Computed values

Crystal & Symmetry & Functional & Formation energy per atom [eV per atom] \\
\hline
LaNi2GaSi & I4mm & r2SCAN meta-GGA & -0.67 \\
CsRb2LiCl4 & P4/mmm & r2SCAN+rVV10 & -2.20 \\
BaLu$_{2}$F$_{8}$ & C2/m & PBE0 & -4.23 \\
NaVF3 & Pnma & r2SCAN meta-GGA & -3.03 \\
Ca4Ir & Fd-3m & r2SCAN meta-GGA & 0.00 \\
HfPdGe & P6$_{3}$mc & r2SCAN meta-GGA & -0.78 \\
Na$_{4}$AgHgF$_{8}$ & I4/mmm & r2SCAN meta-GGA & -2.23 \\
Ca$_{3}$Mn$_{2}$N$_{2}$F$_{4}$ & Immm & HSE06 hybrid DFT & -2.50 \\